Simulation summary

crystal & case & theory & remark & E$_{seg}$ relative to a substitutional site in bulk W (negative if bound) [eV] \\
\hline
P at the Σ3 (112)[1$\bar{1}$0] symmetric tilt grain boundary of bcc W & replacing W at the most compressed boundary site, coverage of one solute atom per 0.74 nm² & r2SCAN & this method missed its lab check & -0.04 \\